[r2SCAN+rVV10] C38H22Br2N2O6Zn (space group P-1): conduction-band effective mass = 4.60 m₀
[r2SCAN] Tl2Zr3S6 (space group C2/m): shortest Zr–S distance = 2.59 Å, shortest Tl–S distance = 3.19 Å
[r2SCAN+rVV10] C14H16O3 (space group P21/m) (remark: elastically unstable): ρ = 1.36 g cm⁻³
[r2SCAN] orthorhombic CuHfInSe₃ (space group Cmcm): mean Bader atomic volume of copper = 13.3 Å^3, mean Bader atomic volume of indium = 26.8 Å^3, mean Bader atomic volume of hafnium = 13.3 Å^3, mean Bader atomic volume of selenium = 28.8 Å^3
[r2SCAN+rVV10] orthorhombic Br₂Cs₂F₄Os (space group Fmmm): number of electrons in occupied 2p states per F atom = 5.6, band center ε_2p − E_VBM of occupied F states = -5.42 eV
[r2SCAN] orthorhombic FeMo₂Nb₃ (space group Cmmm): maximum ρλ over the transport axes = 11.7 ×10⁻¹⁶ Ω m², transport spin polarisation = -50 %
[r2SCAN+rVV10] monoclinic C₁₀H₁₅NO₃ (space group P2₁): electron effective mass along [001] = 2.9 m₀, electron effective mass along the b axis = 5.5 m₀, electron effective mass perpendicular to the bc plane = 8.3 m₀
[r2SCAN] tetragonal Rh₂Ti₃ (space group P4/mmm): avg. Im ε_inter for λ from 800 to 2500 nm = 43
[r2SCAN] orthorhombic AlMoZr (space group Amm2): number of electrons in occupied 4d states per Zr atom = 3.0, occupied Zr 4d band center relative to the Fermi level = -1.69 eV, number of electrons in occupied 4d states per Mo atom = 5.4, occupied Mo 4d band center relative to the Fermi level = -2.14 eV, number of electrons in occupied 3p states per Al atom = 2.3, occupied Al 3p band center relative to the Fermi level = -2.98 eV
[r2SCAN+rVV10] monoclinic K₃NpPb₂S₆ (space group C2/m): mean Bader charge on potassium atoms = 0.81 e, mean Bader charge on lead atoms = 1.07 e, mean Bader charge on neptunium atoms = 2.05 e, mean Bader charge on sulfur atoms = -1.10 e
[r2SCAN] tetragonal AlMnRuTa (space group P4mm): unsigned on-site spin magnetic moment (Mn, w/ SOC) = 2.69 μ_B, unsigned on-site spin magnetic moment (Ru, w/ SOC) = 0.16 μ_B
[r2SCAN+U] triclinic CoO₃V (space group P1̄): band-gap shift per unit pressure = -10.0 meV/GPa, calculated hydrostatic deformation potential of the gap (dE_g/dlnV) = 1.82 eV, calculated rate of change of the minimum vertical gap with the natural logarithm of volume = 2.04 eV, logarithmic derivative of the magnetic moment with respect to volume = 0.20, incompressibility K = 183 GPa
[r2SCAN+rVV10] orthorhombic AlBi₃Sr₃ (space group Cmce): C44 = 16.9 GPa, C55 = 14.9 GPa, C66 = 17.2 GPa
[r2SCAN] orthorhombic In₂IrO₆ (space group Pnnm): critical temperature for antiferromagnetic order = 61 K, mean-field ordering temperature = 249 K, Weiss temperature θW = -258 K
[r2SCAN+U+rVV10] hexagonal Br₃H₂Ti (space group P6₃/mmc): titanium electric field gradient (Vzz) = -9.16 ×10²¹ V/m², quadrupole asymmetry parameter for titanium = 0.00, magnitude of the Ti quadrupole coupling constant = 54.7 MHz, highest zero-field quadrupole resonance frequency of the Ti nuclei = 11.7 MHz, hydrogen electric field gradient (Vzz) = 3.25 ×10²¹ V/m², quadrupole asymmetry parameter for hydrogen = 0.00
[r2SCAN] tetragonal FeHf₂Ni (space group P4/mmm): imaginary part of the interband dielectric function at 3 eV = 14, imaginary part of the interband dielectric function at 5 eV = 12